DFT results

[r2SCAN] RhTaO₄ in I4₁md, #109: rms displacement at 298 K (Rh, c) = 0.050 Å, rms displacement at 298 K (Rh, perpendicular to c) = 0.050 Å, rms displacement at 298 K (Ta, c) = 0.059 Å, rms displacement at 298 K (Ta, perpendicular to c) = 0.059 Å, rms displacement at 298 K (O, c) = 0.064 Å, rms displacement at 298 K (O, perpendicular to c) = 0.075 Å
[r2SCAN] CaIrSn₂ in Cmcm, #63: rms displacement at 298 K (Ca, a) = 0.097 Å, rms displacement at 298 K (Ca, b) = 0.089 Å, rms displacement at 298 K (Ca, c) = 0.106 Å, rms displacement at 298 K (Ir, a) = 0.073 Å, rms displacement at 298 K (Ir, b) = 0.080 Å, rms displacement at 298 K (Ir, c) = 0.077 Å
[r2SCAN] Sr2Al(CO3)F5 in P21/c: rms displacement at 298 K (F, a) = 0.123 Å, rms displacement at 298 K (F, b) = 0.128 Å, rms displacement at 298 K (F, c) = 0.106 Å
[r2SCAN] Pd₂Sn in Pnma, #62: rms displacement at 298 K (Pd, a) = 0.105 Å, rms displacement at 298 K (Pd, b) = 0.104 Å, rms displacement at 298 K (Pd, c) = 0.097 Å, rms displacement at 298 K (Sn, a) = 0.104 Å, rms displacement at 298 K (Sn, b) = 0.091 Å, rms displacement at 298 K (Sn, c) = 0.089 Å
[r2SCAN+U] Fe₃Ge₂O₈ in P2₁/c, #14: rms displacement at 298 K (Fe, a) = 0.072 Å, rms displacement at 298 K (Fe, b) = 0.070 Å, rms displacement at 298 K (Fe, c) = 0.070 Å, rms displacement at 298 K (Ge, a) = 0.062 Å, rms displacement at 298 K (Ge, b) = 0.061 Å, rms displacement at 298 K (Ge, c) = 0.063 Å
[r2SCAN] ordered ZnGeAs₁.₅P₀.₅ in C2, #5: rms displacement at 298 K (As, a) = 0.088 Å, rms displacement at 298 K (As, b) = 0.088 Å, rms displacement at 298 K (As, c) = 0.087 Å, rms displacement at 298 K (P, a) = 0.085 Å, rms displacement at 298 K (P, b) = 0.088 Å, rms displacement at 298 K (P, c) = 0.087 Å
[r2SCAN] Zr₅CuSn₃ in P6₃/mcm, #193: rms displacement at 298 K (Zr, c) = 0.080 Å, rms displacement at 298 K (Zr, perpendicular to c) = 0.080 Å, rms displacement at 298 K (Cu, c) = 0.161 Å, rms displacement at 298 K (Cu, perpendicular to c) = 0.105 Å, rms displacement at 298 K (Sn, c) = 0.083 Å, rms displacement at 298 K (Sn, perpendicular to c) = 0.075 Å
[r2SCAN+U+rVV10] Co(NO3)2·2H2O in P21/c: rms displacement at 298 K (Co, a) = 0.100 Å, rms displacement at 298 K (Co, b) = 0.103 Å, rms displacement at 298 K (Co, c) = 0.104 Å, rms displacement at 298 K (N, a) = 0.113 Å, rms displacement at 298 K (N, b) = 0.107 Å, rms displacement at 298 K (N, c) = 0.109 Å